1. Bi2Te (P-3m1): r²SCAN −ε_1/ε_2 at 250 nm 1.30, reflectivity at 250 nm 61 %, visible light transmission (VLT) at 10 nm film thickness 8 %, variation of reflectance R with polarisation at 250 nm 4 points
2. NaCdSb (F-43m): r²SCAN −ε_1/ε_2 at 250 nm 0.80, reflectivity at 250 nm 59 %, visible light transmission (VLT) at 10 nm film thickness 34 %, variation of reflectance R with polarisation at 250 nm 0 points
3. LiAlSn (P63mc): r²SCAN −ε_1/ε_2 at 250 nm 1.70, reflectivity at 250 nm 73 %, visible light transmission (VLT) at 10 nm film thickness 9 %, variation of reflectance R with polarisation at 250 nm 3 points
4. BiPo (P-3m1): r²SCAN −ε_1/ε_2 at 250 nm 1.36, reflectivity at 250 nm 57 %, visible light transmission (VLT) at 10 nm film thickness 8 %, variation of reflectance R with polarisation at 250 nm 17 points
5. BeAlB (F-43m): r²SCAN −ε_1/ε_2 at 250 nm 0.41, reflectivity at 250 nm 71 %, visible light transmission (VLT) at 10 nm film thickness 63 %, variation of reflectance R with polarisation at 250 nm 0 points
6. D023 MgAg3 (I4/mmm): r²SCAN −ε_1/ε_2 at 250 nm 0.44, variation of reflectance R with polarisation at 250 nm 2 points